formula & symmetry & system & method & remark & result \\
\hline
PtSTe & P-6m2, no. 187 & - & optB88-vdW & - & density of electronic states g(E) within roughly 0.2 eV on either side of the Fermi level 0.658 states/eV per atom \\
AlGaInSb$_{3}$ & P3m1, no. 156 & - & rSCAN & - & theoretical smallest direct gap 0.194 eV \\
ordered Si$_{0.5}$Ge$_{0.5}$ & R-3m, no. 166 & - & DFT (PBE) & - & lattice parameter a 3.961 Å; cell parameter along the c axis 19.43 Å; crystal density 3.801 g/cm^3; ⟨d$_{NN}$⟩ 2.416 Å \\
InLi$_{2}$Pd & F-43m, no. 216 & - & DFT (PBE) & - & density of electronic states g(E) within roughly 0.2 eV on either side of the Fermi level 0.369 states/eV per atom; ⟨v$_{F}$⟩ 8.887 10⁵ m/s \\
LaPt5 & P6/mmm & - & DFT (PBE) & - & enthalpy of formation -0.7 eV atom⁻¹ \\
Ba$_{3}$HfO$_{9}$Ti$_{2}$ & Pmm2, no. 25 & (100) biaxial strain, ε = -2.4% & DFT (PBE) & doubtful & harmonic mean of the directional hole effective masses 1.274 mₑ \\
ordered Hf$_{0.5}$Zr$_{0.5}$N & P4/mmm, no. 123 & (001) biaxial strain, ε = -3% & WC & - & theoretical band gap 0.0 eV \\
CGeSnZr & R3m, no. 160 & - & r2SCAN meta-GGA & - & density of electronic states g(E) within roughly 0.2 eV on either side of the Fermi level 0.355 states/eV per atom; ⟨v$_{F}$⟩ 7.059 10⁵ m/s \\